Computed values

the CHC(O)CHCC adsorbate on Rh(100) was studied in rev-vdW-DF2, where its nearest surface Rh distance from adsorbate C equals 1.93 Å, its nearest surface Rh distance from adsorbate O equals 2.13 Å, its maximum C-C bond length within the adsorbate equals 1.50 Å, its longest C–H bond in the adsorbed species equals 1.10 Å and its adsorbate C–O bond length equals 1.29 Å.